At the Boltzmann equation in the hybrid HSE06 level, Zn4H2SCl4 [#36] (temperature: 300) shows a HSE06 lattice thermal conductivity κ_lat at 300 K, averaged over x, y and z of 0.72 W m⁻¹ K⁻¹, a smallest eigenvalue of κ_lat (HSE06, phonon BTE, T = 300 K) of 0.67 W m⁻¹ K⁻¹, a max/min LTC anisotropy at 300 K (DFT-HSE06 + BTE) of 1.13, an average phonon broadening relative to mode frequency at 300 K from the BTE with the HSE06 hybrid functional of 4.55 % and a ratio of coherences' conductivity κ_C to total lattice thermal conductivity at 300 K (Boltzmann equation, HSE06) of 21.65 %.
At the Boltzmann equation in the hybrid HSE06 level, Ra2SiO4 [#62] (temperature: 300) shows a HSE06 lattice thermal conductivity κ_lat at 300 K, averaged over x, y and z of 0.86 W m⁻¹ K⁻¹, a smallest eigenvalue of κ_lat (HSE06, phonon BTE, T = 300 K) of 0.71 W m⁻¹ K⁻¹, a max/min LTC anisotropy at 300 K (DFT-HSE06 + BTE) of 1.38, an average phonon broadening relative to mode frequency at 300 K from the BTE with the HSE06 hybrid functional of 6.28 % and a ratio of coherences' conductivity κ_C to total lattice thermal conductivity at 300 K (Boltzmann equation, HSE06) of 31.24 %.
According to Boltzmann equation in the hybrid HSE06, the lutetium titanium oxide Lu4Ti3O12 [#1] (temperature: 300) has a HSE06 lattice thermal conductivity κ_lat at 300 K, averaged over x, y and z of 4.41 W m⁻¹ K⁻¹, a smallest eigenvalue of κ_lat (HSE06, phonon BTE, T = 300 K) of 3.75 W m⁻¹ K⁻¹, a max/min LTC anisotropy at 300 K (DFT-HSE06 + BTE) of 1.32, a mean relative phonon linewidth at 300 K (HSE06) of 2.7 % and a ratio of coherences' conductivity κ_C to total lattice thermal conductivity at 300 K (Boltzmann equation, HSE06) of 13.19 %.
According to Boltzmann equation in the hybrid HSE06, Nd4Ti3O12 [R-3] (temperature: 300) has a HSE06 lattice thermal conductivity κ_lat at 300 K, averaged over x, y and z of 1.95 W m⁻¹ K⁻¹, a smallest eigenvalue of κ_lat (HSE06, phonon BTE, T = 300 K) of 1.79 W m⁻¹ K⁻¹, a max/min LTC anisotropy at 300 K (DFT-HSE06 + BTE) of 1.13, a mean relative phonon linewidth at 300 K (HSE06) of 4.7 % and a ratio of coherences' conductivity κ_C to total lattice thermal conductivity at 300 K (Boltzmann equation, HSE06) of 37.73 %.